Calculated properties

According to LDA, SnSSe on ZrS₂ with the S plane at the interface (S-Sn-Se upward), sliding from AbC AbC to AbC BcA stacking (stacking listed bottom to top, anions in uppercase, layers strained to a common in-plane lattice constant) (remark: not checked against measurements) has a lattice constant of 3.650 Å, a change in the electrostatic potential step (vacuum above minus below) of -13.8 mV, a switchable 2D polarization (half the magnitude of the change in the vertical dipole per area) of 0.061 pC/m, a sliding barrier (out of AbC AbC stacking) of 32.20 meV per unit cell, a sliding barrier per area (out of AbC AbC stacking) of 2.791 meV/Å² and a sliding barrier (out of AbC BcA stacking) of 3.82 meV per unit cell.
At the rev-vdW-DF2 level, a bilayer of SnSSe (S-Sn-Se from the bottom) on GaSe sliding from AbbA BaC to AbbA CbA stacking (stacking listed bottom to top, anions in uppercase, layers strained to a common in-plane lattice constant) (remark: not checked against measurements) shows a lattice constant of 3.771 Å, a change in the electrostatic potential step (vacuum above minus below) of -21.5 mV and a switchable 2D polarization (half the magnitude of the change in the vertical dipole per area) of 0.095 pC/m.